We ran PBEsol on orthorhombic URe$_2$ (+3% (001) biaxial strain) and found that its computed band gap is 0.00 eV.
When orthorhombic beryllium silicon nitride in Pna2$_1$ (uniaxially strained by -0.8% along [010]) is calculated with PBEsol, the lowest optical phonon at the zone centre (negative if imaginary) is 288.0 cm⁻¹, the mean electronic relative permittivity is 4.598 and the long-wavelength refractive index (mean over directions) is 2.144.
We ran r2SCAN on YWO$_4$ in I4$_1$/a (at 12 gigapascals) and found that its density of states within about 0.4 eV of the Fermi level is 0.575 states/eV per atom.
We ran HISS on C2H9N5S7 in P-1 and found that its computed smallest direct gap is 2.003 eV.
We ran r2SCAN+SOC on CTe2 in P42/mnm (at 3 GPa) and found that its computed band gap is 0.26 eV.
We ran LDA on Mg$_2$GeSiO$_6$ in Cc and found that its electron effective mass is 0.43 m_e.
When TaSi$_7$C$_3$Ge$_5$ in R3m is calculated with r2SCAN+SOC (remark: doubtful: it includes the strain energy of another functional's geometry), the formation energy is 0.31 eV/atom.
We ran r2SCAN+D3(BJ) on Ge$_2$S$_2$SeTe in Pm (+0.5% (100) biaxial strain) and found that its density of states within about 0.2 eV of the Fermi level is 0.247 states/eV per atom, its energy relative to the unstrained cell is 0.518 meV/atom and its mean in-plane stress, positive in tension is 0.763 GPa.
We ran HSE06 on Co2NiSn in P4/mmm (remark: doubtful: it relaxed to a cell whose proportions differ from the given one's by over 8%) and found that its magnetic moment is 0.92 μB/atom.
When Sc$_4$TiSe$_3$ in Cmmm is calculated with r2SCAN (remark: not the ground state), the density is 4.535 g/cm³, the mean distance to the nearest neighbour is 2.738 Å, the lattice constant a is 8.327 Å, the lattice constant b is 11.09 Å, the lattice constant c is 3.684 Å and the mean distance from the Ti site to its 6 nearest neighbours is 2.817 Å.
When Ru$_6$Al$_4$SiGe in C2/m (uniaxially strained by +1% along [100]) is calculated with LDA, the computed band gap is 0.00 eV.
We ran r2SCAN+rVV10 on ZrCdAl$_2$ in P4/mmm (remark: doubtful: it includes the strain energy of another functional's geometry) and found that its formation energy is -0.40 eV/atom.
When Ca$_2$Co$_3$Ag in R$\bar{3}$m is calculated with HSE06 (remark: doubtful), the formation energy is -0.07 eV/atom.
We ran optB86b-vdW on Mg$_2$VPN$_4$ in Fmm2 and found that its density of states within about 0.4 eV of the Fermi level is 0.353 states/eV per atom and its largest spin moment on one atom is 1.238 μB.
We ran r2SCAN on orthorhombic magnesium silicon nitride in Pna2$_1$ and found that its volume is 10.6 Å³/atom.
We ran PET-OMAD-S (machine-learned potential) on Cu$_3$AgZn$_2$Si$_2$Te$_8$ in C2 (+0.5% (010) biaxial strain) and found that its energy relative to the unstrained cell is 0.244 meV/atom and its mean in-plane stress, positive in tension is 0.296 GPa.